Simulation summary

Formula	Symmetry	Method	Result
orthorhombic ordered Mg₀.₇₅Cd₀.₂₅O	Cmmm, no. 65	DD-r2SCANH with spin-orbit coupling	excess of the least direct gap over the band gap by DD-r2SCANH 0.25 eV
orthorhombic CaCu₂O₄	Fmmm, no. 69	DFT (r2SCAN)	shear modulus 33 GPa; Young's modulus 88 GPa